gas-phase electron-impact dissociative ionization e + SiHBrI → SiHBr⁺ + I + 2e by ωB97M-V//ωB97X-D3(BJ) (remark: not checked against measurements) => thermochemical threshold energy at 0 K 10.72 eV
(001) superlattice composed of the perovskites SrTiO3 and SrSnO3, 1 and 1 cation planes in turn, stress-free, space group P1, pseudocubic axes a ≤ b by DFT (LDA) (remark: the same calculation in PBEsol on the r2SCAN+rVV10 structure missed its lab check; its symmetry isn't settled) => optical permittivity along a 5.14, optical permittivity along b 5.16, optical permittivity along c 5.02
surface reaction CCHCO_ads → CHC_ads + CO_ads over Co(0001) by r2SCAN+rVV10//rev-vdW-DF2 (remark: the same calculation in rev-vdW-DF2 missed its lab check) => activation barrier from the adsorbed reactant 0.47 eV
O-precovered Ru(0001) (0.25 ML, hcp sites, 2×2), surface Ru atom (bonded to H and 9 Ru, and to Si of the adsorbate; 1.1 Å below the adsorbate-free surface's top heavy atom) beside reacted SiH2(NMe2)2 (split into C4H12N2Si (on O and Ru) and 2 × H (on Ru)), coverage 0.99 per nm² by PBEsol ΔSCF on r2SCAN+rVV10 geometries (remark: its lab check passed, but had no case like this; other products may be lower) => core-level Ru 3d5/2 binding energy (from the Fermi level, calibrated to one measured line) 279.69 eV, core-level Ru 3d5/2 binding-energy shift (relative to the substrate's own line) -0.30 eV
α-quartz SiO2, As_Si–F_i center, charge -1, spin 1/2, about C1 symmetry, nucleus: O with 1 Si at 1.60 Å and 1 As at 1.86 Å, 1.86 Å from the atom with the most spin by DD-PBE0 on HSE06 geometries (remark: this charge is never the stable one) => isotropic ¹⁷O hyperfine coupling a -83.2 MHz, axial ¹⁷O hyperfine coupling b (A∥ = a + 2b) -21.9 MHz, quadrupole coupling eQVzz/h of ¹⁷O -6.33 MHz, net spin on the atom (in its Voronoi cell) 0.129 electrons
gas-phase dissociative electron attachment e⁻ + Mo(NtBu)2(NH2) → Mo(NtBu)2⁻ + NH2 by PBE0-D3(BJ)//ωB97X-D3(BJ) (remark: not checked against measurements) => thermochemical threshold energy at 0 K 2.67 eV
the aqueous cleavage of the Si-O bond of Si(OH)2-O in the ring Si(OH)2O(Si(OH)2O)3 (a cluster model of SiO2) by acid hydrolysis with H3O⁺, 3 further explicit waters, etchant at 1 mol/L, associative path by ωB97M-V/SMD//B3LYP-D4 (remark: this method missed its lab check; probably too high, as the hydronium must stay beside the bond) => gas-phase electronic part of the Gibbs energy barrier at 25 °C -20.6 kJ/mol, continuum solvation part of the Gibbs energy barrier at 25 °C 25.6 kJ/mol, zero-point part of the Gibbs energy barrier at 25 °C 14.5 kJ/mol, thermal enthalpy part of the Gibbs energy barrier at 25 °C -6.2 kJ/mol, entropic (-TΔS) part of the Gibbs energy barrier at 25 °C 69.7 kJ/mol
the gas-phase reaction WCl6 + H2O → WCl5(OH) + HCl by r2SCAN-D4//PBE0-D3(BJ) (remark: not checked against measurements) => reaction enthalpy at 298 K -9.1 kJ/mol
gas-phase reaction B(OiPr)3 + H2S → B(OiPr)2(SH) + iPrOH by transition-state theory on ωB97M(2)//PBE0-D3(BJ) (remark: not checked against measurements; the barrier from the reactants' complex may be much higher) => log10 of the rate per molecule in s⁻¹ under 100 Pa of the co-reactant (200 °C) -11.1, log10 of the rate per molecule in s⁻¹ under 100 Pa of the co-reactant (300 °C) -8.8, log10 of the rate per molecule in s⁻¹ under 100 Pa of the co-reactant (400 °C) -7.1
RuSi (space group Pm-3m), isolated 1.9 nm thick (100) slab, 13 atomic layers, both faces Si-terminated by DFT-r2SCAN (remark: not checked against measurements) => excess energy over the bulk crystal (0 K, surplus atoms referred to diamond Si) 0.189 eV/atom, excess energy per nominal surface area (0 K, surplus atoms referred to diamond Si) 2.32 J/m²
gas-phase reaction Al(CH3CH(CH3)O)(CH3)2 + SiH3OSiOSiH3 → Al(Si(CH3)(OSiH3)2)(CH3CH(CH3)O)(CH3), second reactant: a molecular model of a twofold Si, which is a silylene; surface modeled: silica by ωB97X-D3(BJ) (remark: the new group bends back onto the metal, which a surface may not allow) => reaction entropy at 298 K and 1 bar -207.3 J/(mol K), zero-point contribution to the reaction enthalpy 9.9 kJ/mol
rutile TiO2 with 2 Ga for Ti and 1 W for Ti in 8 formula units, lowest arrangement found, stress-free, space group C2, the ideal rutile cell's axes a ≤ b, single domain at 0 K and fixed strain by r2SCAN+rVV10 with PBEsol's Born charges and ε∞ (remark: this method missed its lab check; functionals disagree on whether it's polar; seems to include a switch that may be irreversible; the cell is polar, so this may be a frozen ferroelectric's response; undoped rutile TiO2 comes out much too soft) => permittivity between fields of ±1 MV/cm (along b) 197, polarization induced by 1 MV/cm (along b, in the stiffer sense) 10.58 μC/cm², energy density stored at 1 MV/cm (along b, in the stiffer sense) 4.04 J/cm³, polarization induced by 1 MV/cm (along b, in the softer sense) 24.15 μC/cm², energy density stored at 1 MV/cm (along b, in the softer sense) 4.17 J/cm³